First-principles data

When a Cl atom (in Cl5Si2; bonded to Si; Cl-Si 2.09 Å) of reacted Si2Cl6 (split into Cl5Si2 (on Si) and Cl (on Si)) on bare Si(100) in the p(2×2) buckled-dimer reconstruction (coverage 0.85 per nm²) is calculated with HSE06 ΔSCF on r2SCAN+rVV10 geometries (remark: its lab check passed, but had no case like this; other products may be lower), the chlorine 2p3/2 ionisation energy referred to the adsorbate-free surface's vacuum level after calibration against a single measured line is 205.17 eV.
When the aqueous cleavage of the Si-H bond of SiH(SiH3)2-H (a cluster model of silicon) by acid hydrolysis with H3O⁺ (3 further explicit waters, etchant at 1 mol/L, direct path with no adduct) is calculated with PBE0-D3(BJ)/SMD//B3LYP-D4 (remark: this method missed its lab check; probably too high, as the hydronium must stay beside the bond), the effective activation Gibbs energy at 25 °C (maximum rise above the lowest preceding minimum, reactants included) is 133.5 kJ mol⁻¹ and the per-bond log10 TST rate (rate in s⁻¹) for 1 M etchant at T = 25 °C is -10.6.
We ran PW6B95-D3(BJ)//ωB97X-D3(BJ) on the gas-phase ligand exchange WCl6 + SiH(CH3)3 → WHCl5 + SiCl(CH3)3 (remark: not checked against measurements; part of the path wasn't followed, so the barrier may be higher) and found that its activation enthalpy at 298 K relative to the separated reactants on the singlet surface is 48.9 kJ mol⁻¹.
When an In atom (neighbours O at 2.06, 2.14, 2.20 and 2.21 Å; nearest metal Ga at 2.97 Å; 1.89 Å from the defect) with the most spin in its sphere at an O vacancy (charge +1; the missing O was bonded to 1 In and 2 Ga; nearest metals Ga at 1.8 Å, In at 1.9 Å, Ga at 2.9 Å, In at 3.0 Å and Zn at 3.3 Å) in non-crystalline In–Ga–Zn oxide with [In]:[Ga]:[Zn] = 4:2:3 is calculated with DFT (r2SCAN) (remark: not checked against measurements; a learned potential made the glass; this method's Ga and In couplings were 30 to 70% too small in two measured radicals; the isotropic part lacks core polarization; this form is never the stable one in HSE06), the isotropic part of the ¹¹⁵In hyperfine tensor is 2762 MHz, the A_min(¹¹⁵In) (hyperfine principal value of smallest magnitude) is 2686 MHz, the ¹¹⁵In A-tensor principal value (middle by absolute value) is 2687 MHz and the largest-magnitude principal value of the ¹¹⁵In hyperfine tensor is 2911 MHz.
When Ga–O hydrolysis (cluster: GaF2(H2O)-OGa(OH)2(H2O), model for: Ga2O3, reagent and solvent: water) (3 further explicit waters, in pure water, hydrolysis) is calculated with PBE0-D3(BJ)/SMD//B3LYP-D4 (remark: this method missed its lab check; includes the metal's uptake of water; the metal may hold too few waters; forms with a further bridge, which can be much lower, were left out), the complexation free energy at 25 °C (reactant complex minus separated reactants) is -17.9 kJ mol⁻¹, the transition-state Gibbs energy with respect to the separated reactants (Ga–O scission, 25 °C) is 14.3 kJ mol⁻¹ and the product-complex free energy at 25 °C, referenced to the free reactants is -10.2 kJ mol⁻¹.
We ran hybrid DFT (HSE06) on missing oxygen atom in amorphous In-Ga oxide with an In-to-Ga atomic ratio of 1:1 (180-atom sample no. 3) (remark: a learned potential made the glass; not checked against measurements; the highest saddle's energy is only estimated; corrected for the glass's own relaxation) and found that its E_m (long-range, from the deepest site), q = +2 is 1.70 eV.
We ran LAK on r2SCAN geometries on an In atom (bonded to 5 O; to 6 O without the defect; 2.29 Å from the defect) at an O vacancy (charge 0; the missing O was bonded to 3 In; nearest metals In at 1.8 Å, In at 2.3 Å, In at 2.3 Å, In at 3.1 Å and In at 3.6 Å) in amorphous In-Ga-Zn oxide (In:Ga:Zn = 10:1:1) (remark: such values missed their lab check, which had only other elements; a learned potential made the glass; it may ionize in a larger cell) and found that its quadrupole coupling constant C_Q of ¹¹⁵In is 340 MHz.
When two-step (AB) thermal ALD of Mo on single-crystal Mo(110), A = MoO2I2, B = (CH3)2NNH2 (doses: 10 Pa for 2 s then 100 Pa for 10 s, with 5 s purges) is calculated with a mean-field microkinetic model on optB88-vdW//rev-vdW-DF2 (worse than guessing on published processes) (remark: this model missed its lab check; saturation is unsure, as dense layers rebuild the surface; no growth of Mo, with solid MoO2 favoured; that may be false, as this functional puts deposition too far uphill), the net Mo atom uptake per ALD cycle at 100 °C is 0.00 atoms/nm², the net Mo atom uptake per ALD cycle at 300 °C is 0.00 atoms/nm² and the net Mo atom uptake per ALD cycle at 400 °C is 0.00 atoms/nm².
We ran B2GP-PLYP-D3(BJ)//ωB97X-D3(BJ) on bond scission in a free Al(CF3)2 molecule to form Al(CF3) and CF3 (remark: not checked against measurements) and found that its D_0 is 1.57 eV.
When In in place of one Ru atom in the top plane of the Ru(0001) surface is calculated with rev-vdW-DF2, the In height above the topmost atoms of the clean surface is 0.59 Å, the off-site relaxation distance of indium is 0.59 Å, the nearest In–Ru separation is 2.84 Å, the Bader effective charge of In is 0.35 e and the Δr_max (host atoms) is 0.07 Å.
When the +2 charge state of a peroxide created by self-trapping of holes in a-Ga-Zn-O (Ga-to-Zn ratio of 5 to 1) (on atoms within a few Å of an O site at the top of the valence band, originally bonded to Zn at 1.89 Å, Ga at 1.90 Å, Zn at 1.95 Å, Fermi level at the conduction band minimum, against the perfect film) is calculated with HISS (remark: a learned potential made the glass; not checked against measurements, and a related check on crystals missed; one site in one model), the formation energy in charge state +2 is 5.99 eV.
When a Ga atom (with a share of the trapped electrons; neighbours O at 1.94, 2.01, 2.06 and 2.10 Å; nearest metal Ga at 2.44 Å; 1.48 Å from the defect) at an O vacancy holding one H (charge -1; as H on metal; the missing O was bonded to 3 Ga; nearest metals Ga at 1.5 Å, Ga at 1.6 Å, Ga at 2.1 Å, Ga at 2.7 Å and Ga at 3.4 Å) in non-crystalline In–Ga–Zn oxide with [In]:[Ga]:[Zn] = 1:4:1 is calculated with LAK on r2SCAN geometries (remark: such values missed their lab check; a learned potential made the glass; metals trap two of the electrons, and in HSE06 such forms are almost never as stable as charge +1), the C_Q(⁷¹Ga) is -17.0 MHz and the η (EFG) is 0.06.
We ran dielectric-dependent r2SCAN hybrid on r2SCAN geometries on B substituting for C at the 90° Shockley partial in cubic carbon (Fd-3m, cubic) (Burgers vector 1/6⟨112⟩, line along ⟨110⟩, glide plane (111), core structure: glide set, with the double-period reconstruction, one defect per 10.1 Å of line) (remark: the same calculation in r2SCAN missed its lab check in Si) and found that its binding energy to the dislocation in charge state -1 (positive = attractive) is 0.93 eV.
We ran DFT (r2SCAN) on the H-vacancy pair (H_i–V_Se) in zinc monoselenide (charge +1, C2v symmetry, local vibrational mode: the 3rd highest of 3, a bend or wag of H across its bonds to Zn and Zn) and found that its mode kinetic energy fraction on the defect H is 0.99 and its displacement angle θ relative to ⟨110⟩ (defect H) is 0 deg.
We ran DFT (r2SCAN) on the interface formed by the (0001) surface of hcp osmium and the (111) surface of fcc iridium (listed from the bottom up, strained by up to 0.4%, close-packed rows parallel) (remark: an idealized interface) and found that its Bader charge transfer per unit area, bottom Os (positive when this Os donates electrons) is 1.6 e/nm² and its net sheet charge density of the upper Ir (Bader partitioning) is -1.6 e/nm².
When a Zn atom (bonded to 4 O at 1.91 to 2.03 Å) in non-crystalline In–Ga–Zn oxide with [In]:[Ga]:[Zn] = 2:2:1 (defect-free, quenched sample 4) is calculated with HSE06 on r2SCAN geometries (remark: such values missed their lab check; a learned potential made the glass), the zinc-67 quadrupolar coupling C_Q is -21.6 MHz.
We ran PBEsol on HSE06 geometries on Ta at an interstitial site (Ta_i) in β-trisilicon tetranitride (charge +3, spin 1, about S6 symmetry) and found that its total spin population on the N atoms is 0.34 electrons, its total spin population on the Si atoms is 0.18 electrons and its total spin population on the Ta atoms is 1.48 electrons.
When MoO2Cl2 adsorbed on bare RuAl(110) (coverage 1.00 per nm², intact) is calculated with vdW-DF2 (remark: the same calculation in r2SCAN+rVV10 missed its lab check; partly dissociated, with a bond stretched by over 18%; at best metastable, as a reacted form is lower in r2SCAN+rVV10), the binding energy to the surface (negative if bound) is -1.92 eV.
When gaseous Se(OEt)2⁻ (doublet, anion of: diethoxoselenium) is calculated with ωB97X-D3(BJ), the central atom–ligand distance d(Se–O) is 1.992 Å and the O–Se–O angle is 162 deg.
We ran RPBE on rescaled r2SCAN geometries on H at an interstitial site (H_i) in cubic Mo3Al (Pm-3n, cubic) (another low site, H next to 3 Mo and 1 Al, 1.70 Å from the nearest ideal Mo site) (remark: not checked against measurements) and found that its ΔE without ZPE vs. the lowest-energy r2SCAN site (H next to 3 Mo and 1 Al) is 0.17 eV.
We ran PBE0-D3(BJ)/SMD//B3LYP-D4 on the F⁻-facilitated Si–Si hydrolysis step in aqueous silicon etching (cluster model SiH2(SiH3)-SiH3) (3 further explicit waters, etchant at 1 mol/L, direct path with no adduct) (remark: this method missed its lab check; no saddle was found, so a constrained structure stands in for it) and found that its Gibbs energy change ΔG at 25 °C on going from the separate reactants to the first transition state (in which Si–O forms, Si–Si breaks and H is transferred) is 114.4 kJ mol⁻¹.
We ran hybrid DFT (HSE06) on nitrogen incorporated in place of oxygen in an amorphous oxide of In, Ga and Zn in the atomic ratio 2:3:1 (at an O site originally bonded to Ga at 1.86 Å, Ga at 2.06 Å, In at 2.20 Å, In at 2.23 Å) (remark: a learned potential made the glass; not checked against measurements, and a related check on crystals missed; one site in one model) and found that its energy of the oxygen vacancy filling reaction with half a molecule of N2 (defect charge 0 unfilled and -1 filled, Fermi level at the conduction band minimum, negative if favoured) is -0.81 eV and its energy of the oxygen vacancy filling reaction with half a molecule of N2 (defect charge +2 unfilled and -1 filled, Fermi level at the conduction band minimum, negative if favoured) is -1.23 eV.
When Ge on Zr's site in monoclinic ZrO2 (P21/c) (charge +1, spin 1/2, about C1 symmetry, nucleus: Zr with 7 O at 2.03 to 2.22 Å, 2.21 Å from the atom with the most spin) is calculated with r2SCAN on HSE06 geometries, the ⁹¹Zr nuclear quadrupole coupling constant (NQCC) is -36.6 MHz and the spin density integrated over the atom's Voronoi cell is -0.011 electrons.
When Ba-substituted polar orthorhombic ZrO2 with Ba on 3.12% of cation sites and 1.56% of the O sites vacant to compensate it ((111) film at +3% biaxial strain, one quasi-random Zr31BaO63 cell, single domain, axis 1 the long one and 3 along the polarization as counted from fluorite) is calculated with r2SCAN+rVV10 (remark: not checked against measurements), the effective thin-film piezoelectric coefficient d33,f (substrate-clamped, along the surface normal) is 0.37 pm/V.
When Ba2N (R-3m) (r2SCAN structure) is calculated with r2SCAN + Boltzmann transport with a constant mean free path (remark: not checked against measurements; without dispersion, so weakly bound layers or chains may lie too far apart), the three-axis-averaged transverse orbital Δρ/ρ(0) at Bℓ = 100 T nm (ℓ the mean free path) is 0.65 %, the three-axis-averaged transverse orbital Δρ/ρ(0) at Bℓ = 1000 T nm (ℓ the mean free path) is 32 %, the orbital contribution to the longitudinal magnetoresistance at Bλ = 100 T nm, averaged over x, y and z is 0.47 % and the orbital contribution to the longitudinal magnetoresistance at Bλ = 1000 T nm, averaged over x, y and z is 20 %.
We ran optB88-vdW//rev-vdW-DF2 on the reaction TaI5* → TaI4* + I* on Si-terminated TaSi2(10-12) (remark: this method puts whole depositions too far uphill; the surface itself rearranges) and found that its reaction energy with each species adsorbed separately is -1.29 eV.
When the aqueous cleavage of the Si-Si bond of SiF3-SiH3 (a cluster model of silicon) by F⁻ (3 further explicit waters, etchant at 1 mol/L, associative path) is calculated with ωB97M-V/C-PCM//B3LYP-D4 (remark: this method missed its lab check), the complexation free energy at 25 °C (reactant complex minus separated reactants) is 32.4 kJ mol⁻¹, the ΔG of the first intermediate (adduct) vs. separated reactants at 25 °C is -26.5 kJ mol⁻¹, the free energy of the second transition state (formation of the Si–O bond) relative to the isolated reactants at 25 °C is -11.2 kJ mol⁻¹, the relative Gibbs energy of the adduct INT2 (25 °C, separated reactants as zero) is -16.0 kJ mol⁻¹, the Gibbs energy of the third transition state relative to the separated reactants (Si-Si breaks and 2 H transfers, 25 °C) is 45.8 kJ/mol and the product-complex free energy at 25 °C, referenced to the free reactants is -145.5 kJ mol⁻¹.
When H2 adsorbed on a full inhibitor layer of bis(dimethylamino)dimethylsilane (bound by SiMe2(NMe2)2 + H* → SiC4H12N* + C2H7N; 3.1 per nm²) on amorphous Ta2O5 with 4.7 OH per nm² (1.27 nm² cell, gas at 10 Pa) is calculated with transition-state theory on rev-vdW-DF2//r2SCAN+rVV10 (remark: r2SCAN+rVV10 missed its lab check on layers' densities and losses; one patch of a glass that a learned potential made; the slab has a lower form), the log10(θ) at adsorption-desorption equilibrium for the intact molecule, 250 °C, reactions ignored is -6.6.
When an O atom (bonded to 1 In and 2 Ga; 3.18 Å from the defect) at interstitial H (charge +1; as a hydroxyl; nearest metals Zn at 2.3 Å, Ga at 2.5 Å, In at 2.6 Å, Zn at 2.8 Å and In at 2.9 Å) in low-density a-InGaZnO4 model with ρ = 5.53 g·cm⁻³ is calculated with LAK on r2SCAN geometries (remark: such values missed their lab check; a learned potential made the glass), the electric quadrupole coupling constant C_Q of the O-17 nucleus is 5.28 MHz.
When atomic S_ads on the (111) face of cubic copper (Fm-3m, cubic) (unreconstructed, with the B step (close-packed, with a triangular microfacet), on the vicinal (332) surface with terraces 11.7 Å wide, one S per 7.6 Å of step, with S in the terrace's middle, in an hcp hollow, bonded to 3 Cu of the terrace) is calculated with DFT (PBEsol), the Δz above the unrelaxed top layer of the terrace is 1.60 Å and the shortest sulfur-copper distance is 2.20 Å.
We ran r2SCAN+rVV10//rev-vdW-DF2 on SiH3N(CH3)2* → N(CH3)2* + SiH3* on Si-terminated PtSi(011) (lattice parameters b < a < c) (remark: the same calculation in rev-vdW-DF2 missed its lab check) and found that its activation energy (E_a) relative to the adsorbed reactant state is 0.49 eV and its apparent activation energy relative to the gas-phase reactant is -1.14 eV.
When fluorine incorporated in place of oxygen in an amorphous oxide of In, Ga and Zn in the atomic ratio 1:3:6 (at an O site originally bonded to Ga at 1.82 Å, Ga at 1.83 Å, Zn at 1.98 Å, Fermi level at the conduction band minimum, against ½F2 and ½O2) is calculated with hybrid DFT (HSE06) (remark: a learned potential made the glass; not checked against measurements; one site in one model; the ion has left its site, so it's more like an interstitial near a neutral vacancy), the formation energy in charge state -1 is 0.40 eV.